compound  space group  system  functional  remark  result
WMoSTe3  P3m1  Se substituting for Te (site 1 of 3), 1 in 12  PBE0@PBE  -  computed largest eigenvalue gap in the neighborhood of the Fermi level 1.541 eV; computed ε(lowest unoccupied) − ε(highest occupied) 1.541 eV
Hf2ZrC3  Immm  (001) surface, 14.6 Å film  r2SCAN  -  computed VBM–CBM gap 0.0 eV
LiFeO2 (001)  I41/amd  6.1 Å slab  PBEsol  -  mean nearest-neighbor separation 1.994 Å; extent of the slab's atomic coordinates along the surface normal 4.368 Å; shortest interatomic distance d_min 1.993 Å
LaYO3 (010)  P21/m  3.8 Å slab  r2SCAN  doubtful: it includes the strain energy of another functional's geometry  surface energy γ 1.1 J/m²
MgSnO3  R32  -  PBE  -  orientationally averaged electronic relative permittivity ε_r,∞ 4.020; orientationally averaged refractive index in the long-wavelength limit 2.005; extraordinary minus ordinary refractive index 0.020
TaNb3N4  Pmm2  neutral vacant N site (next to 5 Nb and 1 Ta), supercell of 32 atoms  PBEsol  -  average outward breathing displacement of the defect's nearest neighbours -0.001 Å; maximum atomic displacement in the host lattice 0.038 Å
CdZnSnGeO6  R3  -  PBEsol  -  a 5.260 Å; cell length c 14.33 Å; calculated density 6.748 g/cm³; mean nearest-neighbor separation 1.976 Å; average distance from Sn to its 6 nearest neighbors 2.081 Å; average distance from Ge to its 6 nearest neighbors 1.930 Å
PdTeSe (11-20)  P3m1  9.8 Å slab  LDA  doubtful: it includes the strain energy of another functional's geometry  surface energy γ 0.8 J/m²
Sb2S3  Pnma  freestanding sheet, 1-layer-thick film  PBE0@PBE  -  VBM depth below vacuum 6.1 eV
Sc2AlN3  I4/mmm  -  r2SCAN  -  G_Hill 170.3 GPa; VRH Young's modulus 405.6 GPa; elastic stiffness coefficient c11 455.1 GPa; elastic stiffness coefficient c12 56.77 GPa; elastic stiffness coefficient c13 134.8 GPa; elastic stiffness coefficient c33 407.8 GPa
MgAl2H8  -  neutral vacant Al site in a sheet, supercell of 44 atoms  PBE  doubtful  electron affinity (EA) 4.4 eV
Ga2TaNbO8  I-42d  -  MACE-MPA-0 (machine-learned potential)  -  G_Hill 53.26 GPa; VRH Young's modulus 144.7 GPa; highest phonon frequency at q = 0 for the cell used in the calculation 884.8 cm^-1; GaNbO4–GaTaO4 mixing energy (I-4m2 endmembers as reference) 0.448 meV per atom
Ag3As  P63cm  neutral As vacancy, 24-atom cell  LDA  -  average DOS within approximately ±0.4 eV of the Fermi level 0.263 states/eV per atom
CuInGeSe4  I-4  neutral Cu-on-In antisite, 35-atom cell, from the pure elements  PBE  doubtful: it includes the strain energy of another functional's geometry  ΔE_f 1.5 eV
InGa5P6  P3m1  substitutional Al on the Ga site (site 3 of 5), 1 in every 15 substituted  PBEsol  -  substitutional energy -0.4 eV
3C-SiC (110)  -  7.7 Å slab, dangling bonds saturated with H  optB88-vdW  -  VBM depth below vacuum 5.4 eV